Ti2HfCN2 (P-3m1), (10-10) surface, 5.4 Å film by optB88-vdW → electronic density of states near the Fermi level (within about 0.2 eV) 0.549 states/eV per atom
InSn3 (Fm-3m) by PBE+D3 (remark: doubtful: the cell and its end members may not have kept one structure) → enthalpy of mixing ΔH_mix with respect to pure Im3̄m indium and Im3̄m tin -7.379 meV per atom
Cd1 Mn1 O2 (R3̄m, #166) by DFT (PBE) (remark: not the ground state; doubtful) → electronic density of states near the Fermi level (within about 0.4 eV) 0.142 states/eV per atom, electron spin polarization in an energy window around EF 73.02 %
Fe1 S2 Se2 Ti2 (C2/m, #12), (001) slab, 5.2 Å thick film by DFT (PBE) (remark: doubtful: it includes the strain energy of another functional's geometry) → surface energy σ 1.07 J/m²
Cu1 Fe1 Mg1 Mo1 (P4mm, #99), (110) slab, 5.6 Å thick film by RPBE → net magnetic moment μ 0.60 Bohr magnetons per atom
C1 N2 Ta3 (Ama2, #40), (010) slab, 4.5 Å thick film by DFT (PBE) (remark: doubtful: it includes the strain energy of another functional's geometry) → surface energy σ 3.55 J/m²
C54 TiGe2 (Fddd), (100) surface, 4.9 Å film by revPBE → electronic density of states near the Fermi level (within about 0.2 eV) 0.521 states/eV per atom
rutile-type ZrO2 (P42/mnm) by DFT (PBEsol) → computed electronic band gap 3.59 eV [experiment: ZrO2 (phase not stated): band gap = 5.8 eV]